Computed values

Within BLYP, orthorhombic HfZr2TiN4 [Cmme, #67] is found to have an average volume per atom of 11.9 Å³/atom. tetragonal LaRh2InBi [I4mm, #107] was studied in LAK (remark: doubtful: it includes the strain energy of another functional's geometry), where its formation enthalpy equals -0.45 eV/atom.